Simulation summary

InZnTi4P2 (P-6m2, #187)
functional: DFT-HSE06
theoretical E_gap: 0.00 eV

Ti4GeC2S (P-6m2, #187), using the Hf4GeC2S cell parameters
functional: HSEsol
theoretical E_gap: 0.00 eV

PtNiCo2Ca4N4 (Fmmm, #69)
functional: DFT-HSE06
theoretical E_gap: 0.00 eV

Rh9V2Hf (P-3m1, #164), +0.8% equibiaxial strain in (0001)
functional: DFT-HSE06
theoretical E_gap: 0.00 eV

Cd4ZnBeS6 (Cm, #8)
functional: DFT-HSE06
theoretical E_gap: 2.79 eV

GeSi3C3Sn (Cm, #8)
functional: DFT-PBEsol
theoretical E_gap: 0.00 eV

WRuAl (P3112)
functional: DFT-HSE06
theoretical E_gap: 0.00 eV

Mg4SSe2Te (Pmm2)
functional: HISS
theoretical E_gap: 3.02 eV

Ge4SSeTe2 (R-3m, #166)
functional: B3LYP+SOC
theoretical E_gap: 1.16 eV

CdRbClBr2 (P21/m, #11)
functional: HISS
theoretical E_gap: 4.83 eV

Al4PAs2Sb (Pmm2, #25)
functional: PBE0
theoretical E_gap: 2.01 eV

FeNaO6Br (P312, #149)
functional: evGW0@r2SCAN
theoretical E_gap: 1.80 eV